Calculations on MnRhSi [P-62m] with r2SCAN yield a reflection dip wavelength λ_dip of 560 nm and a dip reflectance of 45 %.

Calculations on antiperovskite InSc₃B [#221] with r2SCAN yield a reflection dip wavelength λ_dip of 630 nm and a dip reflectance of 39 %.

Calculations on Ca3NTe [Pm-3m] with r2SCAN yield a reflection dip wavelength λ_dip of 600 nm and a dip reflectance of 6 %.

Calculations on yttrium copper phosphide (YCu₄P₃) [#123] with r2SCAN yield a reflection dip wavelength λ_dip of 610 nm and a dip reflectance of 45 %.